Relaxed structures from a DFT study of the reaction Sr-O + H2 → Sr-H + H-O of one molecule with one Sr-O bond in amorphous SrTiO3

They can include metastable forms, forms that only their symmetry keeps from distorting, and reference structures, such as a clean host or a free molecule. Many lattices were held, and may come from another functional. Learned potentials proposed many of the starting structures, and made any amorphous part.

A cell of the film with the gas or its products, at a minimum along the reaction's path (2 H, 63 O, 21 Sr and 21 Ti atoms), relaxed in r2SCAN+rVV10:
107
Lattice="11.5329 0.0916 -0.0986 0.0963 11.2279 0.1256 -0.1031 0.1355 11.4863" pbc="T T T"
Ti 9.369 8.459 0.119
O 10.237 3.591 0.219
O 8.075 9.883 0.3
Sr 5.681 0.086 0.416
Sr 7.632 3.34 0.377
Ti 3.649 8.921 0.383
Ti 4.325 3.189 0.491
O 5.474 4.674 0.838
O 9.809 6.793 0.934
O 0.227 11.037 0.922
O 3.86 7.094 0.961
O 8.646 1.132 1.159
Ti 10.17 5.021 1.37
Sr 1.486 6.683 1.379
O 1.689 9.113 1.498
O 4.531 1.88 1.693
O 0.941 2.633 1.735
Sr 2.357 0.571 1.804
O 4.182 9.964 1.78
O 6.298 7.082 2.048
Ti 8.501 10.734 2.028
O 3.152 4.469 2.099
O 9.794 9.276 2.076
Ti 4.918 5.983 2.214
O 8.769 4.652 2.358
Ti 0.215 9.567 2.5
O 0.048 4.922 2.677
O 6.847 10.805 2.719
Sr 10.449 1.809 2.773
Ti 1.823 3.724 3.013
Sr 8.466 7.184 3.123
O 0.298 8.12 3.571
O 0.585 10.921 3.641
O 5.739 4.806 3.673
Sr 5.196 9.197 3.734
O 7.31 2.182 3.774
O 4.106 6.767 3.794
O 9.137 11.262 3.821
O 2.453 2.335 4.039
Sr 4.904 2.579 3.958
Ti 7.335 0.559 4.386
O 1.63 4.882 4.542
O 10.493 3.337 4.594
Ti 11.255 4.892 4.682
O 7.653 9.091 4.802
O 5.453 0.31 4.851
O 9.933 6.163 4.881
Sr 8.149 4.17 4.989
Ti 5.402 6.016 5.022
O 7.158 6.536 5.141
Sr 10.239 9.482 5.134
Sr 1.975 7.335 5.196
Sr 1.959 0.25 5.448
O 3.222 9.392 5.465
O 5.104 7.654 6.076
O 7.538 1.061 6.248
Ti 7.135 8.172 6.244
Sr 2.578 3.755 6.433
O 5.115 5.002 6.508
O 11.5 5.029 6.6
O 4.706 2.311 6.694
O 11.455 10.915 6.691
Ti 5.473 0.695 6.776
Ti 10.34 6.477 6.837
O 0.016 7.739 6.766
O 8.806 8.034 7.046
Ti 4.261 9.282 6.956
O 6.142 9.727 6.989
O 2.765 6.04 7.167
O 1.464 1.755 7.342
O 8.601 5.273 7.327
O 3.948 11.059 7.501
O 9.947 1.951 7.608
Ti 4.431 6.439 7.756
Ti -0.032 0.904 7.864
Ti 8.206 1.198 8.079
O 6.526 7.17 8.257
O 3.762 8.184 8.291
O 6.29 0.838 8.47
Sr 10.517 9.157 8.511
Sr 6.043 3.611 8.604
Ti 8.18 6.47 8.73
O 10.333 6.547 8.726
H 2.114 3.884 8.928
O 8.931 10.927 8.901
Sr 10.033 4.02 8.976
H 2.788 4.23 8.997
Sr 1.458 6.65 9.133
Sr 2.894 1.254 9.308
O 4.47 5.476 9.262
Sr 6.84 9.655 9.318
O 8.163 2.43 9.455
O 0.477 11.001 9.495
O 0.246 2.444 9.951
O 7.677 5.246 9.953
O 8.406 7.954 10.103
Sr 9.924 0.943 10.692
O 5.26 2.548 10.711
O 1.891 8.44 10.696
Sr 5.817 6.803 10.871
O 5.035 9.232 10.886
O 10.765 9.19 10.907
O 0.801 5.17 11.069
Ti 1.044 10.086 11.111
O 2.586 2.891 11.213
O 2.718 10.903 11.173
Ti 0.774 3.405 11.376

A cell of the film after the reaction (2 H, 63 O, 21 Sr and 21 Ti atoms), relaxed in r2SCAN+rVV10:
107
Lattice="11.5329 0.0916 -0.0986 0.0963 11.2279 0.1256 -0.1031 0.1355 11.4863" pbc="T T T"
Ti 9.362 8.43 0.104
O 10.225 3.58 0.225
O 8.069 9.858 0.269
Sr 5.659 0.084 0.402
Sr 7.622 3.33 0.358
Ti 3.627 8.914 0.372
Ti 4.32 3.174 0.524
O 5.466 4.665 0.889
O 9.755 6.759 0.93
O 0.192 11.009 0.89
O 3.853 7.095 1.001
O 8.621 1.117 1.125
Ti 10.16 5.003 1.385
Sr 1.48 6.678 1.421
O 1.67 9.107 1.484
O 4.498 1.84 1.696
Sr 2.322 0.569 1.782
O 0.909 2.639 1.759
O 4.153 9.967 1.761
O 9.782 9.239 2.042
Ti 8.495 10.709 1.982
O 3.141 4.472 2.137
O 6.27 7.063 2.097
Ti 4.877 5.963 2.245
O 8.76 4.622 2.372
Ti 0.193 9.562 2.477
O 0.028 4.927 2.71
O 6.846 10.763 2.679
Sr 10.391 1.824 2.762
Ti 1.809 3.714 3.046
Sr 8.451 7.164 3.129
O 0.293 8.12 3.567
O 0.551 10.928 3.603
O 5.711 4.782 3.733
Sr 5.179 9.171 3.69
O 7.328 2.143 3.761
O 4.071 6.745 3.83
O 9.142 11.223 3.772
Sr 4.91 2.536 3.93
O 2.451 2.319 4.035
Ti 7.345 0.508 4.352
O 10.476 3.318 4.615
O 1.613 4.86 4.591
Ti 11.241 4.87 4.714
O 5.471 0.251 4.801
O 7.639 9.095 4.795
O 9.906 6.142 4.893
Sr 8.118 4.151 4.983
Ti 5.369 6.004 5.052
Sr 10.221 9.461 5.109
O 7.116 6.551 5.157
Sr 1.944 7.337 5.219
Sr 1.903 0.265 5.401
O 3.195 9.417 5.413
O 5.046 7.671 6.098
O 7.565 0.971 6.218
Ti 7.108 8.192 6.236
O 4.869 2.363 6.498
Sr 2.63 3.746 6.516
O 11.46 5.025 6.639
O 5.069 5.078 6.593
Ti 5.506 0.719 6.706
O 11.502 7.819 6.667
O 11.411 10.883 6.659
Ti 10.295 6.464 6.843
Ti 4.227 9.379 6.905
O 6.119 9.737 6.979
O 8.75 8.036 7.061
O 2.761 6.087 7.246
O 1.4 1.737 7.29
O 8.558 5.274 7.324
O 3.929 11.154 7.413
O 9.922 1.944 7.592
Ti 11.461 0.966 7.726
Ti 4.41 6.594 7.739
Ti 8.187 1.19 8.067
O 6.451 7.164 8.297
O 3.721 8.297 8.255
O 6.266 0.872 8.431
Sr 10.473 9.153 8.496
Sr 5.959 3.558 8.598
Ti 8.129 6.453 8.734
O 10.28 6.538 8.735
H 3.355 3.644 8.785
O 8.902 10.928 8.912
Sr 10.018 4.007 8.955
H 3.801 4.754 9.237
Sr 1.38 6.619 9.177
Sr 2.787 1.346 9.31
Sr 6.809 9.658 9.31
O 8.144 2.434 9.433
O 4.385 5.61 9.399
O 0.436 10.99 9.475
O 0.252 2.454 9.963
O 7.633 5.229 9.951
O 8.358 7.932 10.103
Sr 9.92 0.966 10.67
O 1.895 8.423 10.69
O 5.298 2.56 10.773
O 10.769 9.118 10.881
O 5.025 9.21 10.889
Sr 5.88 6.829 10.972
O 0.779 5.182 11.11
Ti 1.028 10.071 11.084
O 2.69 10.893 11.151
O 2.569 2.894 11.274
Ti 0.764 3.412 11.394

A cell of the film with the gas or its products, at a minimum along the reaction's path (2 H, 63 O, 21 Sr and 21 Ti atoms), relaxed in r2SCAN+rVV10:
107
Lattice="11.5329 0.0916 -0.0986 0.0963 11.2279 0.1256 -0.1031 0.1355 11.4863" pbc="T T T"
Ti 9.38 8.488 0.096
O 10.251 3.512 0.203
Sr 7.685 3.335 0.327
Ti 3.643 8.886 0.336
O 8.044 9.868 0.299
Sr 5.593 0.086 0.413
Ti 4.292 3.254 0.431
O 5.508 4.643 0.795
O 3.811 6.997 0.781
O 9.846 6.854 0.93
O 0.227 11.084 1.002
O 8.618 1.144 1.13
Ti 10.281 5.052 1.231
O 1.645 9.096 1.498
O 4.341 1.907 1.633
O 1.108 2.572 1.623
O 4.171 9.857 1.788
Sr 1.582 6.693 1.875
Sr 2.365 0.434 1.966
O 6.278 7.075 1.988
Ti 8.46 10.757 2.008
O 3.195 4.474 2.135
O 9.773 9.299 2.089
O 8.813 4.71 2.194
Ti 4.921 5.959 2.164
Ti 0.17 9.549 2.527
Sr 10.506 1.796 2.677
O 0.045 4.78 2.672
O 6.8 10.819 2.699
Ti 1.856 3.692 3.005
Sr 8.491 7.242 3.066
O 5.711 4.827 3.616
O 0.323 8.087 3.582
O 4.05 6.782 3.701
O 0.549 10.879 3.701
Sr 5.171 9.198 3.775
O 9.108 11.305 3.766
O 7.238 2.172 3.854
Sr 4.87 2.577 3.941
O 2.414 2.314 4.06
Ti 7.294 0.508 4.381
O 10.458 3.297 4.543
O 1.656 4.913 4.488
Sr 8.124 4.288 4.628
Ti 11.236 4.847 4.625
O 5.384 0.3 4.841
O 9.92 6.11 4.786
O 7.612 9.13 4.794
Ti 5.328 6.042 4.979
O 7.084 6.575 5.076
Sr 10.168 9.589 5.186
Sr 1.907 7.32 5.413
Sr 1.96 0.254 5.498
O 3.167 9.38 5.517
O 5.012 7.626 6.065
O 7.565 0.77 6.236
Ti 7.119 8.17 6.238
O 4.975 5.009 6.439
Sr 2.51 3.805 6.486
O 11.409 7.874 6.511
H 7.43 2.903 6.612
O -0.01 4.934 6.618
O 4.713 2.292 6.704
O 11.51 10.896 6.739
Ti 5.457 0.66 6.777
Ti 10.341 6.445 6.788
H 7.793 3.505 6.916
O 8.763 8.087 7.047
Ti 4.228 9.281 7
O 6.088 9.698 6.981
O 8.612 5.323 7.226
O 1.466 1.781 7.362
O 2.706 6.003 7.432
O 3.929 11.06 7.546
O 9.959 1.939 7.59
Ti 4.449 6.429 7.757
Ti -0.02 0.907 7.884
Ti 8.24 1.148 8.059
O 6.538 7.171 8.195
O 3.818 8.166 8.342
O 6.315 0.83 8.448
Sr 10.697 9.06 8.534
Sr 6 3.562 8.646
Ti 8.209 6.477 8.662
O 10.293 6.536 8.657
Sr 10.019 4.009 8.926
O 9 10.9 8.882
Sr 2.862 1.323 9.343
O 4.576 5.535 9.318
Sr 6.881 9.657 9.291
O 8.179 2.384 9.455
O 0.52 11.077 9.54
O 7.728 5.221 9.878
Sr 2.199 6.314 9.872
O 0.298 2.522 9.951
O 8.413 7.937 10.1
O 1.931 8.577 10.633
Sr 9.943 0.944 10.69
O 5.185 2.494 10.697
O 2.624 3.517 10.887
Sr 5.973 6.836 10.882
O 5.03 9.237 10.857
O 10.749 9.314 10.922
Ti 1.058 10.156 11.158
O 2.73 11.004 11.261
Ti 0.779 3.483 11.395
O 0.549 5.296 11.466

A cell of the film with the gas or its products, at a minimum along the reaction's path (2 H, 63 O, 21 Sr and 21 Ti atoms), relaxed in r2SCAN+rVV10:
107
Lattice="11.5329 0.0916 -0.0986 0.0963 11.2279 0.1256 -0.1031 0.1355 11.4863" pbc="T T T"
Ti 9.39 8.486 0.121
O 10.234 3.495 0.214
O 8.096 9.911 0.231
Sr 7.662 3.319 0.324
Ti 3.64 8.897 0.328
Sr 5.587 0.091 0.444
Ti 4.283 3.24 0.424
O 5.491 4.639 0.779
O 3.808 7.004 0.767
O 9.78 6.811 0.899
O 0.181 11.057 1.005
O 8.586 1.14 1.13
Ti 10.255 5.025 1.242
O 1.633 9.09 1.511
O 4.32 1.901 1.637
O 1.093 2.559 1.626
Sr 1.575 6.681 1.848
O 4.156 9.855 1.792
Sr 2.348 0.424 1.983
O 6.266 7.063 1.986
Ti 8.465 10.736 1.989
O 3.176 4.474 2.121
O 9.755 9.248 2.051
O 8.816 4.665 2.232
Ti 4.913 5.939 2.16
Ti 0.16 9.527 2.534
Sr 10.486 1.787 2.653
O 0.039 4.784 2.667
O 6.808 10.727 2.67
Ti 1.846 3.684 3.003
Sr 8.468 7.177 3.087
O 5.7 4.802 3.602
O 0.296 8.054 3.575
O 4.045 6.761 3.699
O 0.546 10.851 3.712
O 9.115 11.267 3.731
O 7.211 2.114 3.767
Sr 5.161 9.162 3.768
Sr 4.855 2.555 3.949
O 2.398 2.302 4.054
Ti 7.277 0.466 4.351
O 10.482 3.275 4.541
O 1.647 4.904 4.481
Ti 11.226 4.841 4.615
Sr 8.105 4.136 4.697
O 5.372 0.262 4.803
O 9.896 6.092 4.818
O 7.61 9.063 4.791
Ti 5.323 6.002 4.976
O 7.085 6.5 5.109
Sr 10.148 9.62 5.202
Sr 1.924 7.308 5.385
Sr 1.965 0.247 5.52
O 3.173 9.367 5.529
O 5.017 7.598 6.06
O 7.582 0.695 6.165
Ti 7.109 8.119 6.239
O 4.935 4.979 6.428
Sr 2.487 3.794 6.483
O 11.438 7.888 6.512
O 4.637 2.25 6.634
O 0.005 4.962 6.604
Ti 5.459 0.66 6.737
O 11.501 10.924 6.747
Ti 10.372 6.481 6.761
H 7.65 3.132 6.972
O 8.776 8.002 7.03
Ti 4.243 9.264 7.008
O 6.101 9.67 6.979
H 8.167 4.328 7.166
O 8.62 5.246 7.244
O 1.482 1.769 7.391
O 2.687 6.002 7.43
O 10.015 2.043 7.578
O 3.954 11.035 7.562
Ti 4.43 6.407 7.748
Ti -0.026 0.931 7.905
Ti 8.256 1.316 7.962
O 6.556 7.143 8.183
O 6.324 0.91 8.378
O 3.835 8.145 8.351
Sr 10.682 9.111 8.516
Sr 5.978 3.522 8.593
O 10.262 6.539 8.639
Ti 8.222 6.569 8.758
O 9.023 11.001 8.75
Sr 10.04 4.038 9.016
Sr 2.889 1.298 9.341
O 4.566 5.523 9.309
Sr 6.915 9.776 9.277
O 8.198 2.389 9.495
O 0.502 11.061 9.552
O 7.756 5.263 9.896
Sr 2.196 6.321 9.87
O 0.286 2.488 9.968
O 8.379 7.975 10.082
O 1.933 8.583 10.639
Sr 9.873 0.903 10.664
O 5.178 2.469 10.701
O 2.619 3.496 10.878
Sr 5.929 6.86 10.871
O 5.033 9.269 10.853
O 10.757 9.256 10.909
Ti 1.044 10.16 11.164
O 2.71 11.008 11.276
Ti 0.783 3.459 11.395
O 0.535 5.273 11.433

A cell of the film after the reaction (2 H, 63 O, 21 Sr and 21 Ti atoms), relaxed in r2SCAN+rVV10:
107
Lattice="11.5329 0.0916 -0.0986 0.0963 11.2279 0.1256 -0.1031 0.1355 11.4863" pbc="T T T"
O 10.233 3.491 0.225
Ti 9.403 8.491 0.173
O 8.11 9.924 0.234
Sr 7.66 3.326 0.331
Ti 3.638 8.91 0.339
Sr 5.585 0.11 0.441
Ti 4.275 3.259 0.399
O 5.485 4.65 0.801
O 3.814 7.026 0.812
O 9.75 6.794 0.931
O 0.165 11.066 1.011
O 8.564 1.145 1.136
Ti 10.248 5.013 1.266
O 1.635 9.114 1.532
O 4.314 1.919 1.609
O 1.086 2.58 1.613
Sr 1.551 6.698 1.82
O 4.153 9.885 1.79
Sr 2.34 0.445 1.983
O 6.255 7.07 2.037
Ti 8.456 10.735 1.991
O 3.173 4.494 2.141
O 9.749 9.239 2.065
Ti 4.903 5.938 2.199
O 8.834 4.62 2.272
Sr 10.482 1.788 2.638
Ti 0.157 9.535 2.554
O 0.043 4.801 2.689
O 6.796 10.718 2.664
Ti 1.838 3.69 3
Sr 8.451 7.108 3.136
O 5.731 4.807 3.639
O 0.299 8.058 3.584
O 4.058 6.741 3.749
O 0.539 10.864 3.722
O 9.11 11.255 3.726
O 7.202 2.085 3.792
Sr 5.143 9.147 3.752
Sr 4.859 2.554 3.926
O 2.4 2.303 4.035
Ti 7.258 0.424 4.35
O 1.644 4.895 4.511
O 10.543 3.251 4.558
Ti 11.242 4.839 4.633
O 5.35 0.25 4.806
O 7.566 9.019 4.76
Sr 8.173 3.957 4.866
O 9.906 6.084 4.853
Ti 5.36 5.987 5.018
Sr 10.127 9.65 5.236
O 7.147 6.429 5.265
Sr 1.926 7.309 5.383
Sr 1.963 0.259 5.524
O 3.166 9.367 5.527
O 7.602 0.579 6.15
O 5.041 7.611 6.068
Ti 7.104 8.188 6.281
Sr 2.503 3.792 6.499
O 4.95 4.984 6.465
H 7.907 5.758 6.531
O 11.444 7.913 6.527
O 4.621 2.256 6.617
O -0.008 4.964 6.645
Ti 5.447 0.671 6.733
Ti 10.388 6.502 6.777
O 11.522 10.926 6.769
H 7.587 2.899 6.97
Ti 4.232 9.274 7.001
O 6.094 9.688 7.003
O 8.773 8.126 7.062
O 8.565 5.393 7.181
O 1.479 1.777 7.399
O 2.696 6.007 7.433
O 9.999 2.026 7.513
O 3.942 11.045 7.552
Ti 4.431 6.43 7.773
Ti -0.032 0.945 7.915
Ti 8.235 1.313 7.94
O 6.571 7.15 8.198
O 3.817 8.164 8.346
O 6.313 0.906 8.371
Sr 10.689 9.139 8.535
Sr 6.045 3.564 8.562
O 10.246 6.535 8.657
Ti 8.239 6.621 8.827
O 9.035 10.999 8.764
Sr 9.963 4.016 8.901
Sr 2.902 1.304 9.336
O 4.563 5.559 9.335
Sr 6.932 9.796 9.297
O 8.198 2.386 9.483
O 0.491 11.073 9.574
O 0.233 2.524 9.927
O 7.781 5.272 9.911
Sr 2.165 6.325 9.857
O 8.36 7.988 10.135
Sr 9.851 0.913 10.663
O 5.178 2.502 10.677
O 1.932 8.583 10.663
O 2.594 3.5 10.87
Sr 5.925 6.873 10.914
O 10.772 9.225 10.938
O 5.032 9.274 10.861
Ti 1.038 10.173 11.179
O 2.703 11.017 11.276
Ti 0.742 3.472 11.371
O 0.526 5.285 11.446

A cell of the film with the gas or its products, at a minimum along the reaction's path (2 H, 63 O, 21 Sr and 21 Ti atoms), relaxed in r2SCAN+rVV10:
107
Lattice="11.5329 0.0916 -0.0986 0.0963 11.2279 0.1256 -0.1031 0.1355 11.4863" pbc="T T T"
Ti 9.33 8.523 0.118
Sr 7.629 3.398 0.241
O 10.199 3.537 0.212
O 8.021 9.972 0.233
Ti 3.604 8.933 0.316
Sr 5.523 0.124 0.398
Ti 4.261 3.283 0.391
O 5.472 4.678 0.772
O 3.782 7.04 0.779
O 9.734 6.852 0.921
O 0.136 11.118 1.021
O 8.486 1.233 1.16
Ti 10.197 5.067 1.259
O 1.571 9.159 1.549
O 4.316 1.944 1.61
O 1.039 2.611 1.651
Sr 1.504 6.747 1.803
O 4.116 9.891 1.781
Sr 2.293 0.473 1.981
O 6.225 7.093 1.99
O 9.671 9.305 2.042
Ti 8.358 10.806 1.976
O 3.145 4.529 2.087
Ti 4.868 5.971 2.136
O 8.777 4.687 2.249
O 11.539 4.939 2.566
Ti 0.076 9.589 2.555
Sr 10.386 1.861 2.71
O 6.71 10.83 2.69
Ti 1.85 3.724 2.998
Sr 8.437 7.234 3.079
O 5.666 4.813 3.623
O 0.228 8.112 3.585
O 4.004 6.783 3.698
O 0.479 10.919 3.729
O 9.07 11.244 3.709
Sr 5.054 9.159 3.763
Sr 4.949 2.484 3.914
O 2.457 2.348 4.042
O 7.326 2.08 4.366
O 1.626 4.937 4.47
O 10.461 3.357 4.574
Ti 11.206 4.916 4.586
Ti 7.427 11.285 4.692
O 9.876 6.172 4.813
O 7.446 9.24 4.809
O 5.39 0.246 4.959
Sr 8.129 4.357 5.002
Ti 5.274 6.03 4.956
O 7.012 6.652 5.089
Sr 10.131 9.66 5.278
H 7.396 2.166 5.366
Sr 1.846 7.323 5.402
Sr 1.89 0.286 5.519
O 3.087 9.397 5.548
O 4.901 7.61 6.085
O 7.956 0.258 6.204
Ti 7.015 8.173 6.322
Sr 2.454 3.779 6.444
O 4.975 4.989 6.428
O 11.513 5.108 6.502
O 11.382 7.943 6.534
O 4.479 2.25 6.719
Ti 5.237 0.636 6.84
H 7.491 2.706 6.751
Ti 10.333 6.496 6.793
O 11.495 10.93 6.786
O 8.688 8.177 7.039
Ti 4.121 9.231 7.047
O 5.965 9.676 7.048
O 8.607 5.414 7.227
O 1.412 1.802 7.389
O 2.66 5.955 7.405
O 9.978 2.052 7.528
O 3.802 11.02 7.642
Ti 4.386 6.384 7.738
Ti 11.465 1.036 7.83
Ti 8.278 1.27 7.961
O 6.509 7.205 8.147
O 6.323 0.888 8.303
O 3.701 8.105 8.37
Sr 6.032 3.549 8.494
Sr 10.659 9.126 8.561
Ti 8.198 6.545 8.68
O 10.258 6.611 8.67
Sr 9.982 4.061 8.913
O 9.052 11.027 8.878
O 4.549 5.523 9.302
Sr 6.927 9.787 9.289
Sr 2.765 1.396 9.388
O 8.17 2.423 9.432
O 0.47 11.108 9.592
Sr 2.142 6.354 9.834
O 7.707 5.281 9.864
O 0.241 2.547 9.959
O 8.348 7.995 10.098
O 5.144 2.524 10.649
Sr 9.848 0.994 10.717
O 1.878 8.597 10.686
Sr 5.911 6.889 10.843
O 4.989 9.291 10.828
O 2.564 3.518 10.904
O 10.724 9.287 10.952
Ti 0.992 10.194 11.199
O 2.671 11.033 11.284
Ti 0.711 3.515 11.407
O 0.505 5.323 11.427

A cell of the film after the reaction (2 H, 63 O, 21 Sr and 21 Ti atoms), relaxed in r2SCAN+rVV10:
107
Lattice="11.5329 0.0916 -0.0986 0.0963 11.2279 0.1256 -0.1031 0.1355 11.4863" pbc="T T T"
Ti 9.371 8.477 0.134
O 10.186 3.596 0.221
O 8.197 10.054 0.2
Sr 7.59 3.439 0.274
Ti 3.619 8.979 0.374
Sr 5.628 0.155 0.468
Ti 4.277 3.248 0.453
O 5.439 4.715 0.813
O 9.72 6.775 0.928
O 11.612 11.128 0.903
O 3.849 7.156 0.971
O 8.471 1.264 1.298
Ti 10.127 5.012 1.373
Sr 1.462 6.709 1.37
O 1.617 9.144 1.574
O 4.392 1.94 1.685
O 0.979 2.648 1.653
O 4.132 10 1.799
Sr 2.303 0.531 1.931
Ti 8.462 10.746 2.013
O 3.104 4.544 2.064
O 6.262 7.088 2.07
O 9.71 9.226 2.059
Ti 4.882 5.988 2.202
O 8.735 4.631 2.369
Ti 0.135 9.553 2.561
O 0.031 4.913 2.665
O 6.817 10.633 2.662
Sr 10.484 1.783 2.771
H 7.649 1.953 2.933
Ti 1.811 3.745 2.986
Sr 8.438 7.184 3.138
O 0.204 8.107 3.626
O 5.695 4.796 3.691
Sr 5.076 9.121 3.728
O 0.531 10.903 3.717
O 4.053 6.755 3.801
O 9.12 11.195 3.78
O 7.318 2.023 3.851
O 2.411 2.339 4.01
Sr 4.907 2.512 3.998
O 1.605 4.882 4.534
O 10.491 3.344 4.577
Ti 11.224 4.911 4.649
Ti 7.391 11.308 4.672
O 5.398 0.215 4.839
O 9.901 6.183 4.877
O 7.493 9.286 4.898
Ti 5.335 6.012 5.023
Sr 8.14 4.156 5.112
O 7.073 6.64 5.157
Sr 1.902 7.321 5.248
Sr 10.231 9.547 5.231
Sr 1.902 0.289 5.534
O 3.118 9.402 5.5
O 4.97 7.635 6.123
O 7.601 0.553 6.228
Ti 7.03 8.181 6.354
Sr 2.493 3.749 6.463
O 4.991 5.003 6.502
O 4.573 2.231 6.589
O 11.475 5.081 6.582
O 11.508 7.9 6.69
Ti 5.388 0.644 6.79
Ti 10.315 6.505 6.828
O 11.422 10.993 6.782
H 7.48 2.877 6.977
O 8.745 8.147 7.036
Ti 4.137 9.26 7.003
O 6 9.712 7.071
O 8.633 5.439 7.299
O 2.632 5.975 7.265
O 1.419 1.789 7.428
O 9.937 2.1 7.557
O 3.863 11.052 7.55
Ti 4.309 6.418 7.765
Ti 11.431 1.081 7.862
Ti 8.197 1.402 8.018
O 6.525 7.271 8.211
O 3.593 8.154 8.311
O 6.241 0.948 8.409
Sr 10.467 9.243 8.53
Sr 5.965 3.609 8.56
Ti 8.184 6.571 8.733
O 10.297 6.641 8.738
O 8.961 11.093 8.855
Sr 9.971 4.097 8.999
Sr 1.369 6.745 9.178
Sr 2.866 1.246 9.336
O 4.486 5.527 9.281
Sr 6.891 9.822 9.335
O 8.147 2.467 9.526
O 0.41 11.037 9.585
O 0.161 2.455 9.942
O 7.659 5.318 9.909
O 8.345 8.028 10.124
O 1.903 8.525 10.75
Sr 9.777 0.996 10.755
O 5.257 2.557 10.754
Sr 5.79 6.885 10.844
O 10.806 9.084 10.924
O 5.009 9.334 10.877
O 2.59 3.125 10.989
O 0.68 5.226 11.057
Ti 0.968 10.143 11.18
Ti 0.764 3.449 11.316
O 2.631 10.984 11.262

A cell of the film after the gas was taken out (63 O, 21 Sr and 21 Ti atoms), relaxed in r2SCAN+rVV10:
105
Lattice="11.5329 0.0916 -0.0986 0.0963 11.2279 0.1256 -0.1031 0.1355 11.4863" pbc="T T T"
Ti 9.32 8.473 0.11
O 10.203 3.49 0.206
Ti 3.589 8.892 0.329
O 7.98 9.851 0.328
Sr 5.555 0.088 0.395
Ti 4.255 3.267 0.377
Sr 7.626 3.329 0.383
O 5.445 4.652 0.804
O 3.747 7.004 0.779
O 9.787 6.84 0.943
O 0.179 11.077 0.98
O 8.584 1.11 1.125
Ti 10.226 5.032 1.239
O 1.603 9.094 1.476
O 4.284 1.912 1.574
O 1.06 2.574 1.619
O 4.125 9.871 1.775
Sr 2.312 0.44 1.938
Sr 1.513 6.692 1.859
O 6.203 7.095 2.003
Ti 8.409 10.738 2.027
O 9.725 9.298 2.124
O 3.133 4.485 2.161
O 8.786 4.675 2.214
Ti 4.848 5.971 2.182
Ti 0.128 9.552 2.505
O 11.518 4.853 2.597
Sr 10.438 1.821 2.663
O 6.746 10.868 2.714
Ti 1.79 3.698 3.014
Sr 8.409 7.113 3.087
O 5.651 4.841 3.617
O 0.292 8.092 3.575
O 7.182 2.253 3.669
O 3.993 6.792 3.712
O 0.493 10.883 3.675
Sr 5.158 9.213 3.753
O 9.038 11.341 3.81
Sr 4.79 2.619 3.853
O 2.361 2.308 4.048
Ti 7.244 0.656 4.338
O 1.588 4.903 4.516
O 10.408 3.256 4.583
Ti 11.169 4.815 4.647
O 7.603 9.026 4.743
O 5.362 0.385 4.838
O 9.827 6.049 4.841
Sr 8.078 4.126 5.005
Ti 5.295 6.036 4.988
O 7.062 6.494 5.131
Sr 10.131 9.541 5.125
Sr 1.893 7.336 5.394
Sr 1.901 0.255 5.474
O 3.161 9.406 5.481
O 5.005 7.646 6.041
O 7.464 1.197 6.196
Ti 7.092 8.143 6.216
Sr 2.45 3.826 6.518
O 4.95 5.026 6.462
O 11.452 4.995 6.548
O 11.375 7.838 6.509
O 11.44 10.88 6.703
Ti 5.404 0.763 6.763
O 4.617 2.361 6.753
Ti 10.289 6.442 6.795
O 6.107 9.733 6.919
O 8.737 8.025 7.031
Ti 4.239 9.324 6.954
O 1.402 1.766 7.345
O 8.493 5.215 7.301
O 2.675 6.049 7.432
O 3.905 11.092 7.507
O 9.916 1.958 7.571
Ti 11.447 0.979 7.754
Ti 4.42 6.47 7.766
Ti 8.18 1.189 8.035
O 6.498 7.171 8.201
O 3.831 8.225 8.311
O 6.273 0.82 8.429
Sr 10.624 9.053 8.527
Sr 6.029 3.636 8.598
Ti 8.153 6.448 8.685
O 10.218 6.513 8.661
O 8.94 10.906 8.811
Sr 9.992 4.001 8.938
Sr 2.814 1.332 9.313
O 4.536 5.566 9.321
Sr 6.824 9.655 9.264
O 8.134 2.399 9.43
O 0.449 11.059 9.514
O 7.671 5.236 9.942
Sr 2.16 6.299 9.882
O 0.263 2.502 9.96
O 8.362 7.944 10.105
O 5.162 2.528 10.65
O 1.878 8.571 10.611
Sr 9.887 0.927 10.671
O 2.575 3.546 10.861
Sr 5.927 6.851 10.909
O 4.979 9.242 10.853
O 10.685 9.306 10.925
Ti 1.007 10.15 11.13
O 2.674 11.003 11.232
Ti 0.732 3.477 11.395
O 0.491 5.29 11.466
